[r²SCAN+rVV10 shifted to the HSE06 gap] MgZnSe2 (P3m1): ordinary index n_o at 589 nm (E ⊥ c) = 2.40, RI at 589 nm (along c) = 2.38
[r²SCAN+SOC] RbCaCdBr5 (C2/c): VB spin splitting = 0.00 meV, linear spin-splitting coefficient for holes = 0.00 eV Å, conduction-band spin splitting = 0.00 meV, coefficient α of the linear-in-k spin splitting in the conduction band = 0.00 eV Å
[DFT (r2SCAN)] W2FeB2 (P4/mbm) (remark: metallic, and in good metals electrons carry most of the heat): B/G = 1.60, longitudinal speed of sound = 6.44 km/s, speed of sound (transverse waves) = 3.75 km/s, average sound velocity = 4.16 km/s, Debye temperature (Θ_D) = 566 K, minimum lattice contribution to the thermal conductivity = 1.6 W/m·K
[r²SCAN+U+rVV10] orthorhombic Ti2I5Br (Amm2, #38): average Bader volume of Ti = 11.1 Å^3, average Bader volume of I = 45.6 Å^3, average Bader volume of Br = 37.4 Å^3